Crystal	Symmetry	Case	Functional	Remark	Result
CrWNb2C2	P4mm	neutral C interstitial, supercell size: 24 atoms, reference: pure elements	SevenNet-0 (machine-learned potential)	-	defect formation energy -0.46 eV
InPd2Np2	P4/mbm	(100) slab, 3.8 Å thick film	r2SCAN	not the ground state	work function φ 2.75 eV
Mg4K2Cs2Sb3As	I4mm	-	LDA	-	CBM effective mass 0.12 m₀
WSi2C3	I-4m2	(100) slab, 4.7 Å thick film	HSE06	-	calculated band-gap energy 0.37 eV